Computed values

Crystal; Case; Theory; Remark; Result
interstitial O atom in the vicinity of the a-SiO2/a-InGaZnO4 interface; 5.7 Å into the amorphous InGaZnO4 from interface 1, bonded to 1 In + 1 O + 1 Zn at charge +2, bonded to 2 Ga + 1 In + 1 Zn at charge -2; hybrid DFT (HSE06); "one site in one model; a metastable level; the defect moves or rebonds away from this site; its depth differs with its charge; this method missed its lab check"; "transition level above valence band of amorphous InGaZnO4 (+1/0) 1.12 eV; transition level below conduction band of amorphous InGaZnO4 (+1/0) 1.50 eV; transition level above valence band of amorphous SiO2 (+1/0) 2.30 eV; transition level below conduction band of amorphous SiO2 (+1/0) 5.17 eV"
V_O–H complex near the a-HfO2/a-InGaZnO4 interface; 0.8 Å into the amorphous InGaZnO4 from interface 1; HISS; "one site in one model; one charge is only metastable; the glass itself may hold the carrier; the passivant doesn't stay bonded at the defect; includes a wider rearrangement of the stack; the same calculation in HSE06 missed its lab check"; transition level above valence band of amorphous InGaZnO4 (+3/+1) 4.20 eV
Zn_Al defect near the interface between amorphous Al2O3 and the amorphous InGaZnO4 beneath it; 5.0 Å into the amorphous Al2O3 from interface 1, at a site bonded to 5 O; hybrid DFT (HSE06); "one site in one model; not converged with the cell's size; this method missed its lab check"; "transition level above valence band of amorphous InGaZnO4 (0/-1) 1.72 eV; transition level below conduction band of amorphous InGaZnO4 (0/-1) 0.91 eV; transition level above valence band of amorphous Al2O3 (0/-1) 1.50 eV; transition level below conduction band of amorphous Al2O3 (0/-1) 3.93 eV"